compound & space group & case & method & remark & result \\
\hline
Li2HCl & R-3m & (11-20) surface, 11.6 Å film & PBEsol & - & computed electronic band gap 3.6 eV \\
LiAuP₂ & C2/m, No. 12 & - & LDA & doubtful: it includes the strain energy of another functional's geometry & ΔHf -0.2 eV per atom \\
Ag2AuVS4 & I-42m & (100) surface, 8.3 Å film & HSE06 & - & EA 5.5 eV \\
TiHfTaSe₆ & P3m1, No. 156 & neutral tantalum self-interstitial, 36-atom cell & rev-vdW-DF2 & - & DOS near EF (about ±0.4 eV) 0.450 states/eV per atom \\
YRhH6 & R-3m & La substituting for Y, 1 in 8 & HSE06 & - & computed largest energy gap near the Fermi level 1.999 eV; computed gap between the highest occupied and lowest unoccupied levels 1.999 eV \\
Sc₂Zn & I4/mmm, No. 139 & - & PBEsol & - & DOS near EF (about ±0.2 eV) 1.418 states/eV per atom; average band velocity magnitude at EF 1.840 10⁵ m/s; Hill shear modulus 41.71 GPa; Hill-averaged Young's modulus 104.3 GPa; C11 108.8 GPa; C12 44.86 GPa \\
V₅MoFe₂ & I4/mmm, No. 139 & - & optB88-vdW & - & DOS near EF (about ±0.4 eV) 0.856 states/eV per atom \\
CoPtNi4 & Cmmm & - & PBEsol & - & computed electronic band gap 0.0 eV \\
Ag₃Al (11-20) surface & R-3m, No. 166 & 5.8 Å film & r2SCAN & - & E_vac − EF 4.0 eV \\
TiCoSi & P21/m & - & HSE06 & - & DOS near EF (about ±0.4 eV) 0.477 states/eV per atom \\
Sr2CaPbSe4 & P2/m & neutral Pb-on-Ca antisite, 32-atom cell, from the pure elements & SCAN+rVV10 & doubtful: it includes the strain energy of another functional's geometry & defect formation enthalpy ΔHf 3.5 eV \\
NaMoF₆ & Fm-3m, No. 225 & - & HSE06 & - & largest single-site spin moment (m_max) 0.880 Bohr magnetons \\
Hf₂Sn₂PtSe₁₀ & - & arsenic-on-selenium substitution (site 3 of 10) in a sheet, 10% As & mTASK & - & E_vac − EF 5.7 eV \\
ordered In₀.₆₂₅Ga₀.₃₇₅Te₀.₅Se₀.₅ & Cm, No. 8 & 2D slab, 1 layer & r2SCAN+D3(BJ) & - & ΔHf -0.4 eV per atom \\
Mg4ZnGa & P4/mmm & - & PBEsol & - & average volume per atom 20 Å³/atom \\
Hf2ZrS3Se3 & P31m & - & r2SCAN+D3(BJ) & - & average volume per atom 24 Å³/atom \\
MgFe₄Rh₅ & P4/mmm, No. 123 & - & r2SCAN & - & magnetic moment 1.8 μB/atom \\
Al₁₃Ge₂P₁₀Sb₅ & C2, No. 5 & far pair & r2SCAN & - & binding energy Eb of the defect pair (negative for attraction) -0.150 eV \\
monoclinic indium tantalate & - & thallium-on-indium substitution, 12.5% Tl & HSE06 & - & lattice constant a 4.851 Å; unit-cell edge length b 5.812 Å; c 5.172 Å; average nearest-neighbor distance at the 6-coordinate dopant site 2.234 Å; relative change in volume per atom 0.688 % \\
Ta₄Mo₅ & I4/mmm, No. 139 & - & OFR2 & - & DOS near EF (about ±0.4 eV) 0.691 states/eV per atom \\
BaLa₂ZnO₅ & I4/mcm, No. 140 & calcium-on-barium substitution, 1 in 4 & PBEsol+D3 & doubtful: it includes the strain energy of another functional's geometry & substitution energy 0.9 eV \\
SnPtS4 & P2/m & - & r2SCAN+D3(BJ) & - & electron effective mass m* 0.51 mₑ \\
AsP₃ & Cm, No. 8 & 2D slab, 4 layers & LDA & doubtful & EA 5.3 eV \\
CaMgBi & - & film, in (100) orientation,, about 9 Å thick (on the ordered crystal's own axes) & HSE06 & doubtful: this k-mesh is coarse for a metal & E_vac − EF 3.7 eV \\